DFT results

| Compound | Space group | Theory | Remark | Enthalpy of formation [eV per atom] |
|---|---|---|---|---|
| BaCoO6PbU | #129 | TM | doubtful: it includes the strain energy of another functional's geometry | -2.30 |
| Co2NbRu2Ti | #44 | hybrid DFT (HSE06) | doubtful: it includes the strain energy of another functional's geometry | 0.10 |
| IrPt2Al4 | C2/m | DFT (PBEsol) | - | -0.69 |
| LiTiSe2 | R-3m | RPA@PBEsol | doubtful: it includes the strain energy of another functional's geometry | -1.35 |
| NaLi3PtO4 | P1 | WC | doubtful: it includes the strain energy of another functional's geometry | -1.34 |
| Sc3As2Se | P-3m1 | hybrid DFT (HSE06) | doubtful: it includes the strain energy of another functional's geometry | -1.72 |
| AlGa3SeTe3 | #8 | optB88-vdW | doubtful: it includes the strain energy of another functional's geometry | -0.45 |
| Ag7Ni3 | #12 | DFT (r2SCAN) | - | 0.14 |
| GaIn4Mg4 | #8 | DFT (PBEsol) | - | -0.09 |
| CoPt2Ni8 | C2/m | DFT (PBEsol) | - | -0.03 |
| HgSeTe2Zn2 | #156 | PET-OMat-S (machine-learned potential) | - | -0.37 |
| Cd2MoN4W | #187 | RPA@r2SCAN | - | -0.07 |
| Al2F8Hf | #12 | DFT (PBEsol) | - | -3.26 |
| AlBiRu3Y | #187 | AM05 | doubtful: it includes the strain energy of another functional's geometry | -0.03 |
| AgCuGeHgS4 | #82 | PBEsol+D3 | doubtful: it includes the strain energy of another functional's geometry | -0.35 |
| SnH3BrClF | Pnma | DFT-LDA | doubtful: it includes the strain energy of another functional's geometry | -0.46 |
| Fe13Co2 | C2/m | DFT (r2SCAN) | - | -0.07 |
| C4Ge7Si | #156 | DFT (r2SCAN) | - | 0.58 |
| CeMgP2Pd2 | #164 | N12 | - | -1.02 |
| Ni7Ru3 | #12 | MACE-MPA-0 (machine-learned potential) | - | 0.13 |
| Hf2Sn3S4Se6 | P3m1 | SG4 | doubtful: it includes the strain energy of another functional's geometry | -0.80 |
| Hf4Fe3Zn | P4/mmm | SevenNet-l3i5 (machine-learned potential) | - | -0.37 |
| In3Se | #139 | hybrid DFT (HSE06) | - | -0.11 |
| Sc3Te4 | #12 | PET-OMat-S (machine-learned potential) | - | -1.25 |